Simulation summary

[r²SCAN+SOC] vanadium(IV) oxide in Fm-3m, at the lattice parameters of WO2: DOS near E_F (about ±0.2 eV) = 0.796 states/eV per atom, largest single-site spin moment (m_max) = 1.270 μB, maximum on-site orbital magnetic moment (absolute value) = 0.025 μB
[RS-DDH] Cs4Ca2Cl4IBr3 in Amm2, ε_[010] = -0.5%, uniaxial: theoretical lowest direct band-gap energy E_dir = 6.877 eV
[r2SCAN] wurtzite-derived Mg2PN3, ε_[010] = +2.4%, uniaxial: total energy per atom referenced to zero strain = 4.151 meV atom⁻¹, axial stress under uniaxial loading (tensile positive) = 5.346 GPa
[r2SCAN] Al8P5As3 in Amm2, Amm2 chemical order, 54% hetero-pairs: mean atomic volume = 21.4 Å³/atom
[HSE06+D3(BJ)] C10H4F3NO2S in P21/c, at 8 GPa (remark: doubtful): m_h* (harmonic average over directions) = 4.171 mₑ
[HSE06] Ti4HfSiN2 in P-6m2: DOS near E_F (about ±0.2 eV) = 0.485 states/eV per atom
[BEEF-vdW] CaZrWO6 in P312: incompressibility = 97 GPa
[r2SCAN] Mg5Y3 in I4/mmm, at the lattice parameters of Mg5Sc3: theoretical E_gap = 0.00 eV
[r2SCAN] WNb10 in C2/m: mass density = 9.443 g/cm3, average distance from each atom to its closest neighbor = 2.814 angstrom, unit cell dimension a = 10.39 angstrom, lattice parameter b = 3.282 angstrom, c = 11.92 angstrom, lattice parameter β (conventional cell) = 105.6 °
[r2SCAN] MnTiCl6 in R-3: enthalpy of formation = -1.69 eV atom⁻¹
[MACE-MPA-0 (machine-learned potential)] Ni8Al2P in Immm, ε_[100] = -1.2%, uniaxial: mean atomic volume = 11.5 Å³/atom
[LDA] NbRu4Al in F-43m: DOS near E_F (about ±0.2 eV) = 1.093 states/eV per atom
[MACE-MPA-0 (machine-learned potential)] Ta2MoFe in Fm-3m: mean atomic volume = 15.7 Å³/atom
[r2SCAN] YSc4BN6 in P2/m: theoretical lowest direct band-gap energy E_dir = 0.641 eV
[LDA] CsMg3ZnPAs2 in Pmm2, -1% equibiaxial strain in (010): CBM effective mass = 0.23 mₑ
[PBEsol] Co4Ga3Ge in P4/mmm: DOS near E_F (about ±0.2 eV) = 0.561 states/eV per atom, spin polarisation in the vicinity of the Fermi level = 31.23 %, largest single-site spin moment (m_max) = 0.552 μB, MAE per atom (> 0 for easy axis) = -0.003 meV atom⁻¹, MAE per unit volume (positive for easy-axis anisotropy) = -0.035 MJ/m³, orbital part of the moment on the most strongly magnetic element = 0.016 μB